{"formula": "Li6IrO6", "sg": "R-3", "xc": "r2SCAN", "valence-band hole effective mass within the ab plane [m0]": 4.2, "hole effective mass along [001] [m0]": 4.2}
{"formula": "C18H32N4O4", "sg": "P-1", "xc": "r²SCAN+rVV10", "mh* at 4° from [110] [m0]": 4.3, "mh* at 8° from [1−10] [m0]": 27}